Simulation summary

K5MnZrNbO5F6 (space group P-421m), (001) surface, another cut
functional: r2SCAN+U+rVV10
surface energy σ: 0.7 J/m2

AgGeSbSe3 (space group P2_1/c)
functional: r²SCAN
total magnetic moment per atom: 0.0 μ_B/atom

ZnBe4(CN2)5 (space group P42/mmc)
functional: r2SCANh
enthalpy of formation: -0.4 eV/atom

YGaH2 (space group Cmcm)
functional: r2SCAN+rVV10
theoretical density: 5.61 g/cc
E_compound − E_competing phases: 95 meV atom⁻¹
cohesive energy: 3.61 eV/atom
D(E_F): 0.10 per eV per atom

BeGa2O4 (space group R-3)
functional: r²SCAN
volume: 11 Å³ per atom

(01-12)-oriented Sc2MoC2Se surface (space group P-3m1)
functional: r²SCAN
surface energy σ: 0.8 J/m2

MgW2O6 (space group P42/mnm), temperature: 300, grain: 50
functional: Boltzmann equation in PET-MAD, on a structure that the potential relaxed and DFT didn't
direction-averaged lattice thermal conductivity at 300 K from the phonon BTE with a machine-learning interatomic potential: 9.85 W/(m K)
lattice thermal conductivity (LTC) along the highest-LTC direction, MLFF-based BTE, 300 K: 10.41 W/(m K)
min. principal κ_L (300 K, BTE, MLIP): 8.75 W/(m K)
κ_L,max/κ_L,min at 300 K (MLIP, BTE): 1.19
average isotopically pure lattice thermal conductivity at 300 K (BTE, machine-learning potential): 9.90 W/(m K)
mean relative phonon linewidth at 300 K (BTE, machine-learning potential): 2.22 %

Zn2InPS2 (space group Cmc2_1), temperature: 300
functional: Boltzmann equation in r2SCAN+rVV10
average lattice thermal conductivity at 300 K (r2SCAN+rVV10): 23.3 W/(m K)
smallest eigenvalue of the κ_L tensor at 300 K (r2SCAN-BTE): 22.38 W/(m K)
ratio of κ_L in the most conductive direction to that in the least conductive at 300 K (Boltzmann transport, r²SCAN): 1.07
average relative linewidth ⟨Γ/ω⟩ at 300 K from the r2SCAN phonon Boltzmann equation: 1.50 %
coherence fraction κ_C/(κ_P + κ_C) at 300 K from r2SCAN BTE calculations: 1.00 %

ZnGa2GeN4 (space group I-4)
functional: r²SCAN
volume: 11 Å³ per atom

Ca4CrV3O12 (space group P-1)
functional: r2SCAN+U
shear elastic modulus: 106 GPa
elastic modulus: 268 GPa

MgSi2C2 (space group R-3m), temperature: 300
functional: r²SCAN
lattice thermal conductivity along the most conductive direction at 300 K (BTE, r2SCAN): 61.94 W/(m K)
average LTC at 300 K excluding isotope scattering, from r2SCAN Boltzmann transport calculations: 60.87 W/(m K)
four-phonon scattering fraction for heat-carrying modes at 300 K from the Boltzmann transport equation with r2SCAN: 8.0 %
cutoff MFP giving half of the total lattice thermal conductivity at 300 K by the BTE with the r2SCAN meta-GGA: 45.9 nm
r2SCAN-BTE κ_l ∥ a at 300 K: 61.94 W/(m K)
BTE-calculated b-direction phonon thermal conductivity κ_ph at 300 K in r2SCAN: 61.94 W/(m K)

NaAl3O6H2 (space group R-3m)
functional: r²SCAN
total magnetic moment per atom: 0.0 μ_B/atom

CuTi6NbN8 (space group Fm-3m)
functional: r²SCAN
bulk modulus B: 279 GPa

lutetium oxide (space group C2/m)
functional: r2SCAN0
computed band-gap energy: 6.6 eV
observed: Lu2O3 (cubic, Ia-3): band gap 5.8 eV

W2OsN (space group P6_3/mmc)
functional: r²SCAN
enthalpy of formation: -0.3 eV/atom

Ag3VTe4 (space group P-43m)
functional: HSE
computed band-gap energy: 1.2 eV